Compound  Functional  Remark  Reaction energy (each species adsorbed separately) [eV]
the reaction cyclo[CH(O)CHCHCHCH]* → (Cp)* + O* on Mo(110)  rev-vdW-DF2  not checked against measurements  -1.64
the reaction cyclo[CCHCH2CH(O)CHCH]* + O* → cyclo[CCHCHCH(O)CHCH]* + OH* on Ru(10-15)  optB88-vdW//rev-vdW-DF2  not checked against measurements  -0.18